Computed values

crystal & symmetry & case & functional & remark & result \\
\hline
ordered MoS0.5Se1.5 & Pmm2, orthorhombic & - & HSE06 hybrid DFT & - & calculated largest gap near E_F 1.256 eV; calculated energy gap between occupied and unoccupied states 1.256 eV \\
VPtSe4 & - & substitutional niobium impurity at the vanadium site in a sheet, substitution level 1/6 & HSE06 hybrid DFT & doubtful: the cell isn't fully relaxed & calculated largest gap near E_F 0.975 eV; calculated energy gap between occupied and unoccupied states 0.975 eV; cell spin magnetic moment 6 μ_B; max. atomic spin moment m_s 1.844 μ_B \\
Sr6V4AsO15 & R3m & - & HSE06 hybrid DFT & - & calculated largest gap near E_F 1.898 eV; max. atomic spin moment m_s 0.391 μ_B \\
HfPtS2Se2 & P-3m1, trigonal & - & evGW0@r2SCAN & - & calculated largest gap near E_F 1.177 eV; calculated energy gap between occupied and unoccupied states 1.177 eV \\
Sc2GaAlN4 & Pm & neutral Sc vacancy (site 1 of 2), 32-atom cell & DD-r2SCANH & doubtful & calculated largest gap near E_F 1.812 eV \\
K2BaMnV2O8 & P-3m1, trigonal & neutral vanadium monovacancy, 28-atom supercell & HSE06 hybrid DFT & - & calculated largest gap near E_F 1.705 eV; calculated energy gap between occupied and unoccupied states 0.000 eV; cell spin magnetic moment 5 μ_B \\
Cd3STe2 & Imm2, orthorhombic & neutral sulfur monovacancy, 30-atom supercell & HSE06 hybrid DFT & - & calculated largest gap near E_F 1.815 eV; calculated energy gap between occupied and unoccupied states 1.815 eV \\
CrGa2AlO6 & R3 & neutral Ga vacancy (site 1 of 2), 40-atom cell & r2SCAN meta-GGA & - & calculated largest gap near E_F 1.312 eV; calculated energy gap between occupied and unoccupied states 0.443 eV \\
K3BAs2 & C2/c, monoclinic & substitutional phosphorus impurity at the arsenic site, substitution level 1/8 & HSE06 hybrid DFT & - & calculated largest gap near E_F 2.016 eV; calculated energy gap between occupied and unoccupied states 2.016 eV \\
Tl2PdHgCl6 & C2/m, monoclinic & substitutional indium impurity at the thallium site, substitution level 1/6 & HSE12s & - & calculated largest gap near E_F 2.458 eV; calculated energy gap between occupied and unoccupied states 2.458 eV \\
GeSi3 & Pmm2 & - & SCAN+rVV10 & - & calculated largest gap near E_F 0.411 eV; calculated energy gap between occupied and unoccupied states 0.411 eV \\
CsBeCl3 & C2/m & Br substituting for Cl (3-fold site), 1 in 18 & Hartree-Fock & - & calculated largest gap near E_F 13.48 eV; calculated energy gap between occupied and unoccupied states 13.48 eV \\
SrLa2O4 & Cmcm & - & HSEsol & - & calculated largest gap near E_F 3.956 eV; calculated energy gap between occupied and unoccupied states 3.956 eV \\
TiPtO4 & I41md & F substituting for O (next to 2 Pt and 1 Ti), 1 in 24 & HSE06 hybrid DFT & - & calculated largest gap near E_F 1.887 eV; calculated energy gap between occupied and unoccupied states 0.000 eV \\
K2NiF4-type Ca2SiO4 & I4/mmm & - & HSE06 hybrid DFT & - & calculated largest gap near E_F 6.147 eV; calculated energy gap between occupied and unoccupied states 6.147 eV \\
UPb2TeO8 & P21/c & - & HSE06 hybrid DFT & - & calculated largest gap near E_F 3.683 eV; calculated energy gap between occupied and unoccupied states 3.683 eV \\
ThFeH6 & R-3m, rhombohedral & neutral antisite iron on the thorium sublattice, 32-atom supercell & DD-r2SCANH & - & calculated largest gap near E_F 1.625 eV; calculated energy gap between occupied and unoccupied states 1.625 eV; cell spin magnetic moment 4 μ_B; max. atomic spin moment m_s 3.471 μ_B \\
chalcopyrite-type CuPN2 & - & substitutional germanium impurity at the nitrogen site, substitution level 1/16 & HSE06 hybrid DFT & - & calculated largest gap near E_F 1.270 eV; calculated energy gap between occupied and unoccupied states 0.000 eV \\
cubic CdO2 & Pa-3 & neutral Li interstitial, 24-atom cell & HSE06 hybrid DFT & - & calculated largest gap near E_F 2.209 eV; calculated energy gap between occupied and unoccupied states 2.209 eV; cell spin magnetic moment 1 μ_B; max. atomic spin moment m_s 0.461 μ_B \\
InSeS & P21/c, monoclinic & - & HSE06 hybrid DFT & - & calculated largest gap near E_F 2.140 eV; calculated energy gap between occupied and unoccupied states 2.140 eV \\
K3Nb2BiO9 & P-3m1 & S substituting for O (next to 2 Nb), 1 in 18 & HSE06 hybrid DFT & doubtful & calculated largest gap near E_F 0.825 eV \\
Cd3Zn2S4Te & Imm2, orthorhombic & neutral cadmium monovacancy (site 3 of 3), 30-atom supercell & DFT (PBEsol) & - & calculated largest gap near E_F 1.097 eV; calculated energy gap between occupied and unoccupied states 0.000 eV \\
Zn2Sn2P3Sb & C2, monoclinic & - & SCAN & - & calculated largest gap near E_F 0.480 eV; calculated energy gap between occupied and unoccupied states 0.480 eV \\
Ca4IrO6 & R-3c, rhombohedral & - & DFT (PBEsol) & - & calculated largest gap near E_F 2.458 eV; calculated energy gap between occupied and unoccupied states 0.000 eV \\